DFT results

Within an independent-particle absorption spectrum (r2SCAN, shifted to HSE06's gap), Cd₂SiO₄ (cadmium orthosilicate) (R3̄) (gap: HSE06, wavelength: 589, thickness: 500) is found to have a theoretical height of the onset of absorption above the band gap of 0.64 eV, a refractive index at 589 nm of 1.80 and a birefringence at 589 nm of 0.013. Measurements on Cd2SiO4 (Fddd) find a size of the birefringence of 0.014 (at 589 nm).
Within an independent-particle absorption spectrum (r2SCAN, shifted to HSE06's gap), B1 quicklime is found to have a theoretical height of the onset of absorption above the band gap of 0.42 eV, a birefringence at 589 nm of 0.000 and a refractive index at 589 nm of 1.84. In experiments on it, the refractive index is 1.837 (cubic, 293 K).
Within an independent-particle absorption spectrum (r2SCAN, shifted to HSE06's gap), MgHgO2 (R-3m) is found to have a theoretical height of the onset of absorption above the band gap of 0.70 eV, a birefringence at 589 nm of 0.388 and a refractive index at 589 nm of 2.26.
Within an independent-particle absorption spectrum (r2SCAN+rVV10, shifted to HSE06's gap), Cs₂LiNbS₄ (Fddd) is found to have a theoretical height of the onset of absorption above the band gap of 0.29 eV, a birefringence at 589 nm of 0.078 and a refractive index at 589 nm of 2.14.
TiV2O4 (Fd-3m) (gap: HSE06, wavelength: 589, thickness: 50) was studied in an independent-particle absorption spectrum (r2SCAN+U, shifted to HSE06's gap), where its theoretical height of the onset of absorption above the band gap equals 0.11 eV, its refractive index at 589 nm equals 2.99 and its birefringence at 589 nm equals 0.122.
Within an independent-particle absorption spectrum (r2SCAN, shifted to HSE06's gap), RbInTe2 (I4/mcm) is found to have a theoretical height of the onset of absorption above the band gap of 0.84 eV, a birefringence at 589 nm of 0.358 and a refractive index at 589 nm of 2.89.
As₂Se₂S (C2/m) was studied in an independent-particle absorption spectrum (r2SCAN, shifted to HSE06's gap), where its theoretical height of the onset of absorption above the band gap equals 0.11 eV, its birefringence at 589 nm equals 1.123 and its refractive index at 589 nm equals 5.12. In the lab, As2Se2S (amorphous) shows a refractive index of 2.7 (at 1550 nm).
Within an independent-particle absorption spectrum (r2SCAN, shifted to HSE06's gap), chalcopyrite lithium gallium telluride (I4̄2d) (gap: HSE06, wavelength: 589, thickness: 500) is found to have a theoretical height of the onset of absorption above the band gap of 0.15 eV, a refractive index at 589 nm of 2.88 and a birefringence at 589 nm of 0.072.
Within an independent-particle absorption spectrum (r2SCAN+rVV10, shifted to HSE06's gap), orthorhombic GeS (Pnma) (gap: HSE06, wavelength: 589, thickness: 500) is found to have a theoretical height of the onset of absorption above the band gap of 0.68 eV, a refractive index at 589 nm of 3.75 and a birefringence at 589 nm of 0.203. When it is measured, the refractive index is 3.267 (at 589 nm).
Hg₂GeO₄ (Pnma) (gap: HSE06, wavelength: 589, thickness: 500) was studied in an independent-particle absorption spectrum (r2SCAN, shifted to HSE06's gap), where its theoretical height of the onset of absorption above the band gap equals 0.28 eV, its refractive index at 589 nm equals 2.36 and its birefringence at 589 nm equals 0.306.
stannite Cu₂CdSiTe₄ (gap: own, wavelength: 589, thickness: 500) was studied in DFT-r2SCAN, where its theoretical height of the onset of absorption above the band gap equals 0.06 eV, its theoretical Kane energy of the transition across the least direct gap equals 6.26 eV, its refractive index at 589 nm equals 3.76 and its birefringence at 589 nm equals 0.187.
Within an independent-particle absorption spectrum (r2SCAN, shifted to HSE06's gap), Ca3Sn2O7 (Cmc21) is found to have a theoretical height of the onset of absorption above the band gap of 0.20 eV, a birefringence at 589 nm of 0.006 and a refractive index at 589 nm of 1.91.
Within an independent-particle absorption spectrum (r2SCAN, shifted to HSE06's gap), CaGe2O5 (Pbam) is found to have a theoretical height of the onset of absorption above the band gap of 0.22 eV, a birefringence at 589 nm of 0.068 and a refractive index at 589 nm of 1.87.
YSc(BO₃)₂ (R3̄) was studied in an independent-particle absorption spectrum (r2SCAN, shifted to HSE06's gap), where its theoretical height of the onset of absorption above the band gap equals 0.06 eV, its birefringence at 589 nm equals 0.057 and its refractive index at 589 nm equals 1.79.
Within an independent-particle absorption spectrum (r2SCAN, shifted to HSE06's gap), BiTa7O19 (P-6c2) is found to have a theoretical height of the onset of absorption above the band gap of 0.08 eV, a birefringence at 589 nm of 0.058 and a refractive index at 589 nm of 2.30.
Within an independent-particle absorption spectrum (r2SCAN, shifted to HSE06's gap), melilite-type Ba₂ZnGe₂O₇ (gap: HSE06, wavelength: 589, thickness: 500) is found to have a theoretical height of the onset of absorption above the band gap of 0.16 eV, a refractive index at 589 nm of 1.76 and a birefringence at 589 nm of 0.029. As measured, it has a refractive index of 1.752 (at 589 nm, middle principal value).
Within an independent-particle absorption spectrum (r2SCAN, shifted to HSE06's gap), ilmenite-type manganese metagermanate is found to have a theoretical height of the onset of absorption above the band gap of 0.56 eV, a birefringence at 589 nm of 0.022 and a refractive index at 589 nm of 1.98. Experiment gives MnGeO3 (orthopyroxene (enstatite type), Pbca) a refractive index of 1.833 (single crystal, at 589 nm, middle principal value).
rhombohedral lanthanum gallate was studied in an independent-particle absorption spectrum (r2SCAN, shifted to HSE06's gap), where its theoretical height of the onset of absorption above the band gap equals 0.19 eV, its birefringence at 589 nm equals 0.048 and its refractive index at 589 nm equals 2.10.
Within r2SCAN+rVV10, ordered ZrSe₁.₅S₁.₅ (Pm) (gap: own, wavelength: 589, thickness: 500) is found to have a theoretical height of the onset of absorption above the band gap of 0.51 eV, a theoretical Kane energy of the transition across the least direct gap of 0.00 eV, a refractive index at 589 nm of 3.14 and a birefringence at 589 nm of 0.846.
HfZr₂N₄ (Pnma) was studied in an independent-particle absorption spectrum (r2SCAN, shifted to HSE06's gap), where its theoretical height of the onset of absorption above the band gap equals 0.33 eV, its birefringence at 589 nm equals 0.193 and its refractive index at 589 nm equals 3.20.
TbCrTeO₆ (P3̄1c) (gap: HSE06, wavelength: 193, thickness: 500) was studied in an independent-particle absorption spectrum (r2SCAN+U, shifted to HSE06's gap) (remark: 4f levels left out), where its theoretical height of the onset of absorption above the band gap equals 0.30 eV, its refractive index at 193 nm equals 2.69 and its birefringence at 193 nm equals 0.490.
KCuZnTe₂ (I4̄m2) was studied in an independent-particle absorption spectrum (r2SCAN+rVV10, shifted to HSE06's gap), where its theoretical height of the onset of absorption above the band gap equals 0.47 eV, its birefringence at 589 nm equals 0.036 and its refractive index at 589 nm equals 2.85.
Within an independent-particle absorption spectrum (r2SCAN, shifted to HSE06's gap), Cu2MgGeTe4 (I-42m) is found to have a theoretical height of the onset of absorption above the band gap of 0.10 eV, a birefringence at 589 nm of 0.052 and a refractive index at 589 nm of 2.83.
TiSn₂O₄ (P4₂/mbc) (gap: own, wavelength: 589, thickness: 500) was studied in DFT-r2SCAN, where its theoretical height of the onset of absorption above the band gap equals 0.06 eV, its theoretical Kane energy of the transition across the least direct gap equals 0.26 eV, its refractive index at 589 nm equals 2.71 and its birefringence at 589 nm equals 0.070.
NiMnSc2O6 (P21/c) (gap: own, wavelength: 413, thickness: 200) was studied in r2SCAN+U, where its theoretical height of the onset of absorption above the band gap equals 0.19 eV, its refractive index at 413 nm equals 2.48 and its birefringence at 413 nm equals 0.347.
LiMgAlMo3O12 (R-3) was studied in an independent-particle absorption spectrum (r2SCAN, shifted to HSE06's gap), where its theoretical height of the onset of absorption above the band gap equals 0.12 eV, its birefringence at 589 nm equals 0.008 and its refractive index at 589 nm equals 1.89.
AgScW₂O₈ (C2/m) was studied in an independent-particle absorption spectrum (r2SCAN, shifted to HSE06's gap), where its theoretical height of the onset of absorption above the band gap equals 0.36 eV, its birefringence at 589 nm equals 0.062 and its refractive index at 589 nm equals 2.28.
Within an independent-particle absorption spectrum (r2SCAN, shifted to HSE06's gap), CdP₄ (cadmium tetraphosphide) (P2₁/c) is found to have a theoretical height of the onset of absorption above the band gap of 0.33 eV.
Within an independent-particle absorption spectrum (r2SCAN, shifted to HSE06's gap), ordered ZnTe₀.₈₇₅Se₀.₁₂₅ (F4̄3m) is found to have a theoretical height of the onset of absorption above the band gap of 0.08 eV.
Within an independent-particle absorption spectrum (r2SCAN, shifted to HSE06's gap), CaSnO3 (Pnma) is found to have a theoretical height of the onset of absorption above the band gap of 0.23 eV, a birefringence at 589 nm of 0.011 and a refractive index at 589 nm of 1.95.
Within an independent-particle absorption spectrum (r2SCAN, shifted to HSE06's gap), Nd₃NSe₃ (Pnma) (remark: 4f levels left out) is found to have a theoretical height of the onset of absorption above the band gap of 0.48 eV, a birefringence at 589 nm of 0.003 and a refractive index at 589 nm of 2.98.
Ag₂HgSiSe₂S₂ (C2) was studied in an independent-particle absorption spectrum (r2SCAN+rVV10, shifted to HSE06's gap), where its theoretical height of the onset of absorption above the band gap equals 0.20 eV, its birefringence at 589 nm equals 0.162 and its refractive index at 589 nm equals 2.99.